DFT results

Q: What does rVV10 give for NbTiS4 (P-1)?
A: The average DOS within approximately ±0.4 eV of the Fermi level is 0.509 states/eV per atom and the Γ-point frequency of the computational cell's topmost phonon branch is 373.1 cm-1.

Q: What does GW (G₀W₀@r²SCAN) give for BiPTe2Br2 (Pm, No. 6)?
A: The calculated bandgap is 1.0 eV.

Q: What does HSE06+D3(BJ) give for Hf2SnS3Se3 (P3m1) (-3% biaxial strain in the (0001) plane)?
A: The calculated bandgap is 0.3 eV.

Q: What does hybrid DFT (HSE06) give for Y6P3TeS2 (C2/m)?
A: The calculated bandgap is 0.0 eV.

Task: estimate the DFT (PBEsol) result for Zn2Mo2C (P6_3/mmc, No. 194).
Answer: ΔE_f 0.1 eV per atom

Q: What does DFT (r2SCAN) give for tetragonal YNbO4 (I41/a) (+2.4% biaxial strain in the (001) plane)?
A: The static relative permittivity is 18.

Task: estimate the hybrid DFT (HSE06) result for LaSi5 (Immm, No. 71).
Answer: average DOS within approximately ±0.4 eV of the Fermi level 0.371 states/eV per atom and Γ-point frequency of the computational cell's topmost phonon branch 405.0 cm-1

Task: estimate the AM05 result for PdIn2 (P4/mmm).
Answer: ΔE_f -0.4 eV per atom

Task: estimate the DFT (PBEsol) result for AcCuOTe (P4/nmm) (+2% biaxial strain in the (001) plane).
Answer: lowest optical-branch frequency at the BZ center (negative for an imaginary mode) -30.70 cm-1

Task: estimate the PET-OMAD-S (machine-learned potential) result for Zn2Hg2MgSe5 (Imm2, No. 44).
Answer: polycrystalline shear modulus in the Voigt-Reuss-Hill approximation 17.75 GPa, Young's modulus E in the Hill approximation 47.96 GPa, ν_VRH 0.351, longitudinal acoustic velocity (polycrystalline average) 3.539 km/s, S-wave velocity of the polycrystalline material 1.695 km/s and elastic Debye temperature θ_D 192.6 K

Task: estimate the DFT (r2SCAN) result for AlP3 (R-3m, No. 166).
Answer: ΔE_f -0.2 eV per atom

Q: What does DFT (r2SCAN) give for Pb2CaBr5Cl (Cm, No. 8) (remark: doubtful: it includes the strain energy of another functional's geometry)?
A: The mixing energy relative to CaPb2Br6 and CaPb2Cl6 in the C2/m structure is -2.000 meV atom⁻¹.

Q: What does Stillinger-Weber (force field) give for HgCd3STe3 (P3m1, No. 156) (-1.5% [11-20] uniaxial strain)?
A: The lowest optical-branch frequency at the BZ center (negative for an imaginary mode) is 33.60 cm-1.

Task: estimate the DFT (PBEsol) result for V2LuLaO8 (I-4m2, No. 119).
Answer: C33 303.2 GPa, C44 40.13 GPa, ν_VRH 0.347, longitudinal acoustic velocity (polycrystalline average) 5.836 km/s, S-wave velocity of the polycrystalline material 2.824 km/s and elastic Debye temperature θ_D 394.2 K

Task: estimate the DFT (PBEsol) result for BiAg5Ba2S6 (C2/m, No. 12) (remark: doubtful).
Answer: average high-frequency dielectric constant 9.189 and mean long-wavelength refractive index 3.031

Q: What does AM05 give for AlRu2B2 (P4/mbm)?
A: The average DOS within approximately ±0.2 eV of the Fermi level is 0.395 states/eV per atom.